We ran DFT-HSE06 on the (10-10) surface of Zn5Te4Se (P3m1) (ending in Zn5Te3Se2 over Zn5Te5, from the bulk band edges) and found that its ionisation energy is 5.52 eV.
We ran r2SCAN+rVV10 on the (110) surface of ZnGaAlTe4 (I-4) (ending in half a plane of GaTe2 over Te, from the bulk band edges) and found that its ionisation energy is 5.83 eV.
When the (0 0 1) surface of scheelite HfGeO<sub>4</sub> (outermost layer 2 O, subsurface HfGe, from the bulk band edges) is calculated with DFT-HSE06, the ionisation energy is 8.85 eV.
We ran DFT-HSE06 on the (1 0 1) surface of Ba(NO<sub>3</sub>)Cl (Pnma) (outermost layer 3 O, subsurface Ba, from the bulk band edges) and found that its ionisation energy is 7.60 eV.
When the (1 1 0) surface of V<sub>2</sub>O<sub>3</sub> (Iba2) (outermost layer O, subsurface VO, from the bulk band edges) is calculated with DFT-HSE06, the ionisation energy is 5.08 eV.
We ran DFT-HSE06 on the (1 0 0) surface of Ni<sub>4</sub>TiGeO<sub>8</sub> (F-43m) (outermost layer half a layer of Ni<sub>2</sub>O<sub>4</sub>, subsurface Ti, from the bulk band edges) and found that its ionisation energy is 8.13 eV.
When the (0 1 0) surface of C<sub>7</sub>H<sub>5</sub>LaO<sub>7</sub>S (P-1) (outermost layer O, subsurface 2 H, from the bulk band edges) is calculated with r2SCAN+rVV10, the ionisation energy is 6.73 eV.
We ran DFT-r2SCAN on the (10-2) surface of AgNi(SO4)2 (P-1) (ending in O over O, from the bulk band edges) and found that its ionisation energy is 7.64 eV.
We ran DFT-HSE06 on the (001) surface of Ba2CuSi2O7 (P-421m) (ending in 2 Ba over 2 O, from the bulk band edges) and found that its ionisation energy is 3.62 eV.
We ran r2SCAN+rVV10 on the (1 0 -1) surface of MoSbOF<sub>9</sub> (P2<sub>1</sub>/c) (outermost layer O, subsurface F, F (out of SbF<sub>2</sub>), Mo, 2 F, F, F, F, F, O, SbF (out of SbF<sub>2</sub>), F, SbF<sub>2</sub> and Mo, from the bulk band edges) and found that its ionisation energy is 9.77 eV.
When the (0001) surface of SrIr<sub>2</sub>P<sub>2</sub> (P3<sub>2</sub>21) (outermost layer P, subsurface SrIr, from the bulk band edges) is calculated with DFT-HSE06, the ionisation energy is 3.73 eV.
We ran DFT-HSE06 on the (1 0 -2) surface of Tm<sub>2</sub>OS<sub>2</sub> (P2<sub>1</sub>/c) (outermost layer S, subsurface Tm, from the bulk band edges) (remark: 4f levels left out) and found that its ionisation energy is 6.24 eV.